Simulation summary

[ωB97X-D3(BJ)] post-reaction complex of the abstraction TaI₅ + CH₃ → TaI₄ + CH₃I in the gas phase, spin multiplicity 2: length of the Ta–I bond that is cleaved in the reaction = 2.86 angstrom, bond order (Mayer) of the Ta–I bond broken on going from reactants to products = 0.52, r(C–I) for the bond made in the reaction = 2.11 angstrom, C-I Mayer bond order (bond formed by the reaction) = 1.02
[ωB97X-D3(BJ)] the gas-phase ligand exchange TaBr5 + AlI3 → TaBr4I + AlBrI2: distance between the newly bonded Ta and I atoms in the first product = 2.61 angstrom, MBO of the newly formed Ta–I bond in product 1 = 1.29, Hirshfeld partial charge on the Ta atom of the first product = 0.45 e, interatomic distance R(Al-Br) of the newly created bond in the second product = 2.23 angstrom, Mayer bond index for the Al-Br bond formed in the second product = 1.26, Hirshfeld charge at the Al center of the second product = 0.38 e